Computed values

Crystal, Symmetry, Theory, Plasma frequency [eV], Root mean square (RMS) electron velocity on the Fermi surface [×10⁵ m/s], Figure of merit ρ0λ [×10⁻¹⁶ Ω m²], Minimum plasma energy ħω_p [eV], Drude plasma energy (maximum over directions) [eV], Best-axis ρλ [×10⁻¹⁶ Ω m²]
monoclinic ZrCr₅P₃, P2₁/m, r²SCAN, 1.47, 1.59, 40.2, 0.81, 1.81, 27.0